crystal	case	functional	remark	result
vdW heterojunction of 1L MgCl2 on 1L HfS2 with antiparallel AbC-BaC stacking order	stacking notation starts at the bottom, capitals mark anions, common in-plane lattice imposed on the layers	rev-vdW-DF2 with spin-orbit coupling	not checked against measurements	computed energy band gap 1.12 eV
Co/Ir(111) (single adatom, 1.5% biaxial tensile strain)	-	r2SCAN+rVV10	-	d_min(adatom–Ir) at the saddle point of the lowest-energy hopping path 2.37 Å; height above the topmost atom of the clean surface at the saddle point of the lowest-barrier hop 1.88 Å; Bader charge at the saddle point for the most favorable hop 0.49 e; magnitude of the adatom's Hirshfeld magnetic moment (spin only) at the easiest hop's transition state 2.27 μB